r²SCAN+D3(BJ) run on orthorhombic PuI3 (plutonium triiodide) [Cmcm], two-dimensional (2D) nanosheet, N = 2 layers finished: maximum site-projected spin moment = 4.936 μB
r²SCAN+rVV10 run on Rb4K2Fe2O5 [Cm] finished: maximum site-projected spin moment = 3.243 μB
DFT (PBEsol) run on Ni2VPO7 [Cm], Cr substituting for Ni, 1 in 6 (remark: doubtful: two programs disagree under PBEsol) finished: maximum site-projected spin moment = 2.398 μB
r2SCAN meta-GGA run on trigonal Al2InAs3 [P3m1], neutral As monovacancy (site 3 of 6), 36-site supercell finished: maximum site-projected spin moment = 0.080 μB
PBEsol+D3 run on trigonal Al2Ga2P3As [P3m1], neutral Al monovacancy (next to 4 P), 32-site supercell finished: maximum site-projected spin moment = 0.195 μB
DFT (PBEsol) run on PaCl4, (001) film, about 8 Å thick finished: maximum site-projected spin moment = 0.971 μB
r2SCAN meta-GGA run on monoclinic MgGeNb2O8 [Cm], Mo substitutional on Nb (site 2 of 2), substitution level 1/8 (remark: doubtful: two programs disagree under PBEsol) finished: maximum site-projected spin moment = 0.484 μB
r2SCAN meta-GGA run on K3CrH6 [Fm-3m] (remark: doubtful) finished: maximum site-projected spin moment = 2.321 μB
HISS run on tetragonal Fe3Al (triiron aluminide) [I4/mmm], (1 0 0) surface, t_film = 10.0 Å finished: maximum site-projected spin moment = 3.154 μB
DD-r²SCANH run on tetragonal NiCs2Cl5 [I4mm] finished: maximum site-projected spin moment = 1.241 μB
DFT-LDA run on tetragonal UAs2 (uranium diarsenide) [P4/nmm], (1 0 0) surface, t_film = 3.9 Å finished: maximum site-projected spin moment = 0.000 μB
r2SCAN meta-GGA run on cubic ReRb2Cl6 [Fm-3m], (1 1 1) surface, t_film = 23.0 Å (remark: not the ground state) finished: maximum site-projected spin moment = 2.064 μB